Simulation summary

CaErIr2 (P4/mmm), (201) surface by DFT (r2SCAN) -> specific surface energy 1.59 J/m2